With r²SCAN, we obtain for oxygen vacancy with 2 incorporated fluorine atoms near the interface of monoclinic HfO2(001) on amorphous SiO2 (0.7 Å inside the m-HfO2 layer, measured from interface 1) (remark: one site in one model; a metastable level in HSE06; the same calculation in HSE06 missed its lab check) a trap level Et(+1/0) above EV of monoclinic HfO2 of 0.52 eV.